Simulation summary

ScNb2Pt9 intermetallic (P4/mmm) was studied in r²SCAN, where its occupation n_3d per Sc atom equals 1.8, its centre of gravity of the occupied Sc 3d states with respect to the Fermi energy equals -3.93 eV, its occupation n_4d per Nb atom equals 4.1, its centre of gravity of the occupied Nb 4d states with respect to the Fermi energy equals -4.30 eV, its occupation n_5d per Pt atom equals 8.9 and its centre of gravity of the occupied Pt 5d states with respect to the Fermi energy equals -4.34 eV.
Within r²SCAN, SrGa2Ge (strontium gallium germanide) (Pnma) is found to have an occupation n_4p per Ge atom of 2.8 and a centre of gravity of the occupied Ge 4p states with respect to the Fermi energy of -3.42 eV.